Calculated properties

With r²SCAN, we obtain for Fe5Ni7 in C2/m a shear modulus G of 67 GPa and a Young's modulus (Y) of 181 GPa. With r2SCAN+U, we obtain for LiLa2FeO6 in R-3 a shear modulus G of 65 GPa and a Young's modulus (Y) of 168 GPa. Calculations on Fe6Si2B in P-62m with r²SCAN yield a shear modulus G of 105 GPa and a Young's modulus (Y) of 270 GPa. Calculations on Ti2FeRu3Rh2B2 in P2/m with r²SCAN yield a shear modulus G of 129 GPa and a Young's modulus (Y) of 331 GPa. With r²SCAN, we obtain for tricalcium dinitride (Ca3N2) in C2/m a shear modulus G of 35 GPa and a Young's modulus (Y) of 91 GPa. With r²SCAN, we obtain for BaSc2O4 in C2/c a shear modulus G of 66 GPa and a Young's modulus (Y) of 169 GPa. Calculations on FeZn in P4/mmm with r²SCAN yield a shear modulus G of 56 GPa and a Young's modulus (Y) of 147 GPa. Calculations on CdZn4Se4S in Imm2 with r²SCAN yield a shear modulus G of 27 GPa and a Young's modulus (Y) of 71 GPa. Calculations on (SOF3)(AsF6) in Pnma with r2SCAN+rVV10 yield a shear modulus G of 8 GPa and a Young's modulus (Y) of 21 GPa. Calculations on CsBaPO4 in P2_1/m with r²SCAN yield a shear modulus G of 10 GPa and a Young's modulus (Y) of 27 GPa. Calculations on K2NaAlAs2 in Ibam with r²SCAN yield a shear modulus G of 16 GPa and a Young's modulus (Y) of 40 GPa. With r²SCAN, we obtain for Ti3SbN in Pm-3m a shear modulus G of 73.3 GPa and a Young's modulus (Y) of 190 GPa. With r2SCAN+rVV10, we obtain for AgMg2InSe4 in Cm a shear modulus G of 14 GPa and a Young's modulus (Y) of 38 GPa. With r²SCAN, we obtain for Cu2GaAlS4 in I-4 a shear modulus G of 39 GPa and a Young's modulus (Y) of 101 GPa. Calculations on Ag2NiF4 in Pbam with r²SCAN yield a shear modulus G of 21 GPa and a Young's modulus (Y) of 58 GPa. Calculations on RbOH in Cmc21 with r²SCAN yield a shear modulus G of 13 GPa and a Young's modulus (Y) of 33 GPa. Calculations on Ba2Sb2O7 in Imma with r2SCAN+rVV10 yield a shear modulus G of 77 GPa and a Young's modulus (Y) of 196 GPa. Calculations on Mo2Ni3Si in P6_3/mmc with r²SCAN yield a shear modulus G of 141 GPa and a Young's modulus (Y) of 359 GPa. With r²SCAN, we obtain for Th2PdSi3 in Fmmm a shear modulus G of 74 GPa and a Young's modulus (Y) of 187 GPa. With r²SCAN, we obtain for η-Mo3Mn3C a shear modulus G of 125 GPa and a Young's modulus (Y) of 305 GPa. With PBEsol, we obtain for Mn6Si2B in P-62m a shear modulus G of 116 GPa and a Young's modulus (Y) of 289 GPa. Calculations on MgTi3O6 in R-3 with r2SCAN+U yield a shear modulus G of 90 GPa and a Young's modulus (Y) of 225 GPa. Calculations on ordered Ba0.75Sr0.25I2 in I4/mmm with r²SCAN yield a shear modulus G of 7 GPa and a Young's modulus (Y) of 20 GPa. Calculations on GaSiO3 in P2_1 with r²SCAN yield a shear modulus G of 18 GPa and a Young's modulus (Y) of 43 GPa.